First-principles data

- m-HfO2(-111) (hydroxylated, terminal OH 2.3/nm², bridging OH 2.3/nm²), ordered monolayer of the aminosilane C16H37NSi (O-H* + R-SiMe2(NMe2) → O-SiMe2R* + HNMe2, R = dodecyl), Γ = 2.29 molecules nm⁻², 1/cell: rev-vdW-DF2 (remark: not checked against measurements) per-molecule reaction energy ΔE_r (from the uncoated surface and gaseous reactant, ΔE_r < 0 favorable) -1.81 eV, monolayer formation energy per unit area from the uncoated surface and the gas (negative if favourable) -4.2 eV/nm²